When Ni3Sn4 (C2/m, No. 12) is calculated with DFT (PBE), the density of states within about 0.2 eV of the Fermi energy is 0.441 states/eV per atom.
We ran DFT (PBE) on a TiTaC2(10-10) slab (R-3m, No. 166) (thickness t = 4.5 Å) and found that its density of states within about 0.2 eV of the Fermi energy is 0.705 states/eV per atom.
When a 2H-Ag(0001) slab (thickness t = 19.1 Å) is calculated with DFT (PBE), the density of states within about 0.2 eV of the Fermi energy is 0.296 states/eV per atom.
We ran DFT-LDA on a (110) film of NiPt (about 8 Å thick ({100} on the underlying cubic axes), with Cu for the outermost Pt) and found that its density of states within about 0.2 eV of the Fermi energy is 1.592 states/eV per atom, its near-EF spin polarization is -54.26 % and its highest spin magnetic moment among all atomic sites is 0.646 Bohr magnetons.
We ran optB88-vdW on InSbTe3 (R3m) (remark: doubtful) and found that its density of states within about 0.2 eV of the Fermi energy is 0.170 states/eV per atom.
When Fe3Ni2 (C2/m) is calculated with DFT (PBEsol), the density of states within about 0.2 eV of the Fermi energy is 1.036 states/eV per atom, the near-EF spin polarization is -65.65 % and the highest spin magnetic moment among all atomic sites is 2.641 Bohr magnetons. In experiments on Fe0.6Ni0.4 (alloy, Fm-3m), the ordered moment is 2.44 μB (polycrystal, for Fe, 298 K, disordered, neutron scattering).
When a Tl2PbSnTe4(100) slab (C2/m, No. 12) (thickness t = 7.4 Å) is calculated with DFT-LDA, the density of states within about 0.2 eV of the Fermi energy is 0.742 states/eV per atom.
When a (001) surface slab of In (thickness t ≈ 7 Å) is calculated with r2SCAN meta-GGA, the density of states within about 0.2 eV of the Fermi energy is 0.518 states/eV per atom.
We ran DFT (PBE) on NiAs-type ScTe and found that its density of states within about 0.2 eV of the Fermi energy is 0.768 states/eV per atom and its average vF is 3.454 10⁵ m/s.
We ran DFT (PBEsol) on a MoCo2B4(001) slab (Immm, No. 71) (thickness t = 12.4 Å) and found that its density of states within about 0.2 eV of the Fermi energy is 0.400 states/eV per atom.
We ran DFT (PBEsol) on the (110) surface of AlCu (P4/mmm) (4.0 Å film) and found that its density of states within about 0.2 eV of the Fermi energy is 0.355 states/eV per atom.
We ran DFT (PBEsol) on a Ru3Co(100) slab (Imm2, No. 44) (thickness t = 8.0 Å) and found that its density of states within about 0.2 eV of the Fermi energy is 1.410 states/eV per atom and its near-EF spin polarization is -7.56 %.